Simulation summary

formula & case & theory & remark & change from the bulk in the spacing between cation layers 1 and 2 (counted from the polarization's positive face) [%] & change from the bulk in the spacing between cation layers 2 and 3 (counted from the polarization's positive face) [%] & change from the bulk in the spacing between cation layers 3 and 4 (counted from the polarization's positive face) [%] & change from the bulk in the spacing between cation layers 4 and 5 (counted from the polarization's positive face) [%] & change from the bulk in the spacing between cation layers 5 and 6 (counted from the polarization's positive face) [%] \\
\hline
unsupported 6-cation-layer (001) slab cleaved from ferroelectric o-HfO$_2$ (Pca21) & polarization axis c, -3% applied biaxial strain, adsorbate-free, faces identified by their as-cleaved polarity & r2SCAN+rVV10 & this method missed its lab check; the film left that phase as it relaxed, and what it became depends on the search & 3.8 & 2.5 & 2.3 & 3.0 & 4.1 \\